1. (101) surface of α-cristobalite SiO2 with 4.9 Q³ silanols per nm², reaction O-B(NMe2)2* + H2O → O-B(NMe2)(OH)* + HNMe2 (co-reactant's ligand exchange; following O-H* + B(NMe2)3 → O-B(NMe2)2* + HNMe2; the grafted B is bonded to one O of the surface), A_cell = 1.63 nm²: transition-state theory on HSE06-D3(BJ)//r²SCAN+rVV10 with a ωB97M-V cluster correction (remark: r2SCAN+rVV10 missed its lab check on barriers; a lower path may exist) log10(k/s⁻¹) from the adsorbed state at 300 °C 4.1, log10(k/s⁻¹) from the adsorbed state at 400 °C 5.3